Computed values

compound & system & theory & remark & shortest bond length Ni-Si [Å] & longest bond length Ni-Si [Å] & bond length Ni-Zr (to the adsorbate) [Å] \\
\hline
clean NiSi(010) surface (indexed in Pnma with b as the shortest axis) & surface Ni atom (bonded to 5 Si, and to Zr of the adsorbate; 1.3 Å below the adsorbate-free surface's top heavy atom) beside intact adsorbed ZrCl4, coverage 0.89 per nm² & r²SCAN+rVV10 & the thin slab distorts; the surface is metastable, as it has a lower form; a bond of the surface opens & 2.29 & 2.47 & 2.87 \\